DFT results

Calculations on RhCl adsorbed on Rh(211) precovered with 15.0 O per nm² (1.07 nm² cell) with rev-vdW-DF2 (remark: the surface itself rearranges; the layer rearranges into a higher form than its reference, and a lower one may exist; the search may have missed a lower arrangement of the layer) yield a net Bader charge of the adsorbate of 0.66 e, an adsorbate-induced work function change of 0.03 eV and a highest harmonic wavenumber of the adsorbate of 333 cm^-1.

With ωB97M-V//ωB97X-D3(BJ), we obtain for electron-impact dissociative ionization of gaseous GeCl₃(hfac) to neutral GeCl₃ and a rearranged hfac⁺ cation, with 2 electrons leaving (hfac: hexafluoroacetylacetonato) (remark: not checked against measurements) a thermochemical threshold at 0 K of 12.94 eV.

With RPBE on r2SCAN geometries, we obtain for the Ge_N defect in Nb₄N₃ (I4/mmm, no. 139) (the lowest of the inequivalent sites, rich limits set by the pure elements or spontaneous vacancies, ignoring other compounds) (remark: not checked against measurements) a solution energy of Ge under Nb-rich conditions, relative to bulk Ge of 3.42 eV and a solution energy of Ge under N-rich conditions, relative to bulk Ge of 5.25 eV.

Calculations on an O vacancy near the SiO₂ interface on the polar faces of 4H-SiC (model 3) (5.6 Å into the amorphous SiO2 from interface 1, the Si face, (0001), of 4H-SiC against SiO2, total charge 0, reaction: Si-Si + H2 → Si-H + H-Si) with r2SCAN + transition-state theory with a kT/h prefactor (remark: one path at one site in one model; may include a change elsewhere in the stack; not checked against measurements) yield a log10 of the zero-point-energy-corrected forward reaction frequency in Hz (s⁻¹) at 125 °C of -12.5, a log10 of the zero-point-energy-corrected forward reaction frequency in Hz (s⁻¹) at 400 °C of -1.9, a log10 of the reverse-reaction rate per second with zero-point vibrational energy correction, 125 °C of -28.2 and a log10 of the reverse-reaction rate per second with zero-point vibrational energy correction, 400 °C of -11.1.

Calculations on Ir diffusion along the [1-210] symmetric tilt boundary with a (10-12) boundary plane in hcp Ru with RPBE (remark: the same calculation in r2SCAN missed its lab check) yield an Em of the substitutional Ir–Ru vacancy pair along [1-210] of 2.12 eV and an Em of the substitutional Ir–Ru vacancy pair along [10-1-1] of 2.54 eV.

With r2SCAN, we obtain for an O atom (bonded to 2 In and 1 Ga; 3.85 Å from the defect) at an O vacancy (charge +2; the missing O was bonded to 2 In and 2 Ga; nearest metals Ga at 2.0 Å, Ga at 2.1 Å, In at 2.4 Å, In at 2.5 Å and Ga at 3.2 Å) in amorphous In-Ga oxide (In:Ga = 1:1) (remark: such values missed their lab check; a learned potential made the glass) a NQCC C_Q for ¹⁷O of 4.85 MHz and an electric-field-gradient (EFG) asymmetry η of 0.59.

Calculations on extra H atom at an interstitial site near the amorphous Al₂O₃/amorphous SiO₂ interface (4.3 Å into the amorphous SiO2 from interface 2, bonded to 1 O at charge +1, bonded to 1 Si at charge -1, Fermi level at the VBM of amorphous Al2O3, against H2 molecules) with HSE06 (remark: one site in one model; not checked against measurements) yield a formation energy for a defect charge of -1 of 5.54 eV.

With B3LYP-D4/C-PCM, we obtain for the transition state in the aqueous cleavage of the Ti-O bond of Ti(OSiH3)2(OH)-OSiH3 (a cluster model of a silicate of Ti) by acid hydrolysis with H3O⁺ (3 further explicit waters, etchant at 1 mol/L, hydrolysis; at this point: Ti-O breaks) an interatomic distance r(Ti-O) for the bond to the departing group of 2.998 Å and a modulus of the imaginary frequency ωi of 39 cm^-1.